First-principles data

crystal, symmetry, system, functional, remark, result
ordered Hf1.5Zr0.5CSi, Pm, -, DFT (PBEsol), -, N(E) within ~0.4 eV of EF 0.283 states/eV per atom
ordered Hf0.5Ti0.5WO4, Pmmm, -, DFT (PBE), -, N(E) within ~0.4 eV of EF 0.605 states/eV per atom
TiTaNb2N4, P3m1, "ε_biaxial = +1.5%, strain plane (0001)", r2SCAN meta-GGA, -, N(E) within ~0.4 eV of EF 0.303 states/eV per atom
VC, Immm, -, DFT (PBEsol), -, N(E) within ~0.4 eV of EF 0.565 states/eV per atom
VN, P6_3/mmc, "S on the N site, x_S = 5.56%", r2SCAN meta-GGA, -, N(E) within ~0.4 eV of EF 0.506 states/eV per atom
Ti2Pd3Si2, R3m, "W on the Ti site (11-fold site), 1/8 substitution", DFT (PBE), -, N(E) within ~0.4 eV of EF 0.547 states/eV per atom
ordered Hf0.8Ti0.2N, R-3m, "C on the N site (site 3 of 3), x_C = 6.67%", DFT (PBE), -, N(E) within ~0.4 eV of EF 0.327 states/eV per atom
VTaC2, R-3m, "W substituting for V, 25% W", rSCAN, -, N(E) within ~0.4 eV of EF 0.385 states/eV per atom
Ti3Nb2C2N3, R3m, "W on the Nb site (next to 3 C and 3 N), x_W = 16.7%", DFT (PBE), -, N(E) within ~0.4 eV of EF 0.377 states/eV per atom
B31 NiSi, -, "Au on the Ni site, x_Au = 6.25%", DFT (PBE), -, N(E) within ~0.4 eV of EF 0.306 states/eV per atom
Pt2CuAl6, P-3m1, -, DFT-LDA, -, N(E) within ~0.4 eV of EF 0.345 states/eV per atom
Ga2Al2NAsP2, Pm, -, r2SCAN meta-GGA, doubtful, N(E) within ~0.4 eV of EF 0.063 states/eV per atom
L12 Fe3Ni, Pm-3m, "neutral O interstitial, 32-atom cell", DFT (PBEsol), -, N(E) within ~0.4 eV of EF 1.356 states/eV per atom; degree of spin polarisation around EF 13.72 %
NbSe2, P6_3/mmc, "neutral Se-site vacancy (site 1 of 2), simulation box of 36 atoms", PBE+D3(BJ), -, N(E) within ~0.4 eV of EF 0.598 states/eV per atom
Zr8CN7, P-1, -, DFT (PBEsol), -, N(E) within ~0.4 eV of EF 0.312 states/eV per atom
NiAs-type RhTe, -, -, DFT (PBE), -, N(E) within ~0.4 eV of EF 0.640 states/eV per atom
TiMoIr3Co3, Pm, "Ru on the Ir site (site 1 of 3), x_Ru = 16.7%", r2SCAN meta-GGA, -, N(E) within ~0.4 eV of EF 0.760 states/eV per atom
Ir2PdZnB2, Cc, -, DFT (PBE), -, N(E) within ~0.4 eV of EF 0.284 states/eV per atom
B2 AlRu, -, "Ag on the Ru site, 1/16 substitution", optB88-vdW, doubtful, N(E) within ~0.4 eV of EF 0.640 states/eV per atom
Sb2AsS2, C2/m, "neutral As self-interstitial, simulation box of 30 atoms", rSCAN, -, N(E) within ~0.4 eV of EF 0.123 states/eV per atom
WTi3Si3Ge, Pm, "Al substituting for Si (next to 4 Ge, 2 Si, 4 Ti and 2 W), 8.33% Al", DFT (PBE), -, N(E) within ~0.4 eV of EF 0.591 states/eV per atom
NiAs-type AlP, P63/mmc, under -0.5% of biaxial strain in the (0001) plane, r2SCAN meta-GGA, doubtful, N(E) within ~0.4 eV of EF 0.131 states/eV per atom
WMo2, P-3m1, "Cr on the W site, x_Cr = 11.1%", LAK, -, N(E) within ~0.4 eV of EF 0.543 states/eV per atom
Sn3C2Ge, P3m1, "neutral Cu interstitial, 24-atom cell", DFT (PBEsol), -, N(E) within ~0.4 eV of EF 0.228 states/eV per atom
chromite (FeCr2O4), -, -, DFT (PBE), doubtful, N(E) within ~0.4 eV of EF 0.422 states/eV per atom; degree of spin polarisation around EF 94.51 %
WVS2Te2, P-6m2, -, PBE+D3(BJ), -, N(E) within ~0.4 eV of EF 0.430 states/eV per atom; degree of spin polarisation around EF -23.87 %; maximum atom-resolved spin moment 0.672 μ_B
ZrV2, I4_1/amd, "Hf on the Zr site, -1.2% equibiaxial strain parallel to (001), Hf doping level 12.5%", DFT (PBEsol), -, N(E) within ~0.4 eV of EF 1.791 states/eV per atom
AlGaAs2, P4/mmm, -, DFT-LDA, -, N(E) within ~0.4 eV of EF 0.436 states/eV per atom; energy relative to the composition-weighted average of AlAs and GaAs in their Fm-3m forms 3.178 meV per atom
ordered Hf0.25Zr0.5Ti0.25Si, Pm, "Mo on the Zr site (site 1 of 2), 1/8 substitution", DFT (PBE), -, N(E) within ~0.4 eV of EF 0.388 states/eV per atom
costibite CoSbS, Pmn21, "Mn substituting for Co, 1 in 8", revPBE, -, N(E) within ~0.4 eV of EF 0.308 states/eV per atom; degree of spin polarisation around EF -20.51 %; cell spin magnetic moment 1.35 μ_B; maximum atom-resolved spin moment 1.544 μ_B
NbMoN2, P3m1, "neutral Mo-site vacancy (site 1 of 2), simulation box of 32 atoms", r2SCAN meta-GGA, -, N(E) within ~0.4 eV of EF 0.348 states/eV per atom
Sn2GePb, P3m1, -, DFT-LDA, -, N(E) within ~0.4 eV of EF 0.214 states/eV per atom